Crystal; Space group; Theory; Formation energy [eV per atom]
Y4InN3; P63/mmc; r2SCAN; -1.6